Simulation summary

formula	space group	system	theory	remark	result
FeSeS	P213, no. 198	-	r²SCAN	-	calculated band gap 0.6 eV
Ti2Nb5Mo	I4/mmm, no. 139	-	PET-OMat-S (machine-learned potential)	-	elastic constant C11 174.2 GPa; elastic constant C12 166.3 GPa; elastic constant C13 125.5 GPa; elastic constant C33 188.2 GPa; elastic constant C44 -10.94 GPa
V2CrMn	Fm-3m	(110) surface, 8.1 Å film	HSE06	-	work function 4.9 eV
CrPO5	-	Si atom occupying a P lattice site in a sheet, 1 in 4	HSE12s	doubtful	electron affinity 8.4 eV